Computed values

crystal & symmetry & functional & result \\
\hline
La$_3$Pb & Pm$\bar{3}$m, cubic & r2SCAN+rVV10 & cell volume per atom 32.1 Å^3/atom \\
NiHg & Pm$\bar{3}$m, cubic & r²SCAN & formation energy per atom 0.23 eV/atom \\
In$_2$Ti$_9$N$_8$ & P$\bar{3}$m1, trigonal & r²SCAN & D$_{calc}$ 6.03 g/cm³; cohesive energy per atom 6.16 eV/atom; density of states at the Fermi level 0.444 per eV per atom \\
AlSi2P & R3m & DD-r2SCANH & DD-r²SCANH E$_g$(min. direct) − E$_g$(fundamental) 0.83 eV \\